Simulation summary

HSE06-D3(BJ)//r2SCAN+rVV10 gives the ligand transfer Cl* + SiI(CH3)3 → I* + SiCl(CH3)3, which hands I to a top Hf atom (originally bonded to 4 O and 3 Cl) on surface-chlorinated monoclinic HfO₂(1̄11) (Cl coverage: 9.2 atoms/nm²) (surface unit cell of 1.31 nm²) (remark: not checked against measurements; a far lower form of the product probably exists; includes a rearrangement after desorption; includes the strain of a crowded layer) a desorption energy of the gaseous product of -1.40 eV.